{"formula": "Mg6MnGa2", "sg": "P-62m", "case": "(10-10) surface, 20.8 Å film", "xc": "MS1", "remark": "not the ground state", "work function [eV]": 3.8}